Simulation summary

When Ba3 O8 Sb2 (R3̄m) is calculated with HSE06 hybrid DFT, the calculated band gap is 4.67 eV.
When Nb3 O24 Sc11 (P1) is calculated with GW (G₀W₀@r²SCAN), the calculated band gap is 5.18 eV.
When Cs1 F6 Pd1 Rb1 (P3m1) is calculated with HSE06 hybrid DFT, the calculated band gap is 4.54 eV.
When Ga1 S2 V1 (P6̄m2) is calculated with HSE06 hybrid DFT, the calculated band gap is 0.00 eV.